First-principles data

## Ba3Ta6Si4O26 in P-62m
DFT (r2SCAN) results
density: 6.15 g/cm³
decomposition energy ΔE_d (compound minus competing phases): -29 meV atom⁻¹
cohesion energy: 6.98 eV atom⁻¹